Compound, System, Method, Remark, "Log10 of the net rate per site in s⁻¹, ignoring competing reactions (250 °C)", "Log10 of the net rate per site in s⁻¹, ignoring competing reactions (400 °C)", "Log10 of the net rate per site in s⁻¹, ignoring competing reactions (550 °C)"
a-SiO2 with a surface OH coverage of 4.1 per nm², "reaction O-[C3H9Si]* + MoOF4 → O-MoOF3* + [C3H9Si]F at a full inhibitor layer of (dimethylamino)trimethylsilane (bound by SiMe3(NMe2) + H* → SiC3H9* + C2H7N; 2.8 per nm²), 1.45 nm² cell, gas at 10 Pa", transition-state theory on optB88-vdW//r2SCAN+rVV10, not checked against measurements; an unconfirmed saddle; one patch of a glass that a learned potential made; the separated products may be too high; the slab has a lower form; with estimated vibrations, -7.3, -5.9, -4.9